Calculated properties

With PET-OMat-S (machine-learned potential), we obtain for γ′-TiNi<sub>3</sub> (remark: without LO-TO splitting) a top zone-centre optical mode of 271 cm-1.